crystal & space group & system & theory & remark & ²⁷Al isotropic hyperfine coupling constant [MHz] & axial hyperfine coupling constant b of ²⁷Al with A∥ = a + 2b [MHz] \\
\hline
AlN & - & C–vacancy complex (C_N–v_N), charge -1, spin 1/2, about Cs symmetry, nucleus: Al with 3 N at 1.89 to 1.91 Å, 3.07 Å from the atom with the most spin & DD-PBE0 on HSE06 geometries & the isotropic part lacks core polarization & 191 & 14.1 \\
alpha-Al2O3 & R-3c & vacancy of Al, charge -1, spin 1, about C1 symmetry, nucleus: Al with 6 O at 1.76 to 2.08 Å, 1.94 Å from the atom with the most spin, mean of 2 alike & PBEsol on HSE06 geometries & the isotropic part lacks core polarization & -7.43 & 0.44 \\